Calculated properties

Crystal; Symmetry; System; Functional; Result
Ca3Pd2Ga3Ge; P-62m; (10-10) surface, 18.8 Å film; HSE12; average DOS within approximately ±0.2 eV of the Fermi level 0.265 states/eV per atom
Cs2NiBr5; I4mm; (100) face, 15.0 Å thick layer; r2SCAN; E_vac − E_VBM 6.3 eV
Na2CdGeO4; I-4; neutral Ge vacancy, 40-atom cell, from the pure elements; PBEsol; defect formation enthalpy ΔHf 11.5 eV
Nb4WSi3; I4/mcm; (100) face, 9.9 Å thick layer; HSE06; calculated bandgap energy 0.0 eV